Formula & Space group & Theory & Remark & ΔH$_{mix}$ relative to YIr$_3$B$_2$ (P6/mmm) and YIr$_3$Al$_2$ (P6/mmm) [meV/atom] \\
\hline
Y$_2$Ir$_6$Al$_3$B & P$\bar{6}$m2 & DFT-LDA & doubtful: it includes the strain energy of another functional's geometry & 75.53 \\